LDA run on Mg1 Sn2 (space group C2/m, monoclinic), (110)-oriented surface, 12.3 Å thin film finished: near-Fermi-level density of states (DOS, window half-width ≈ 0.2 eV) = 0.436 states/eV per atom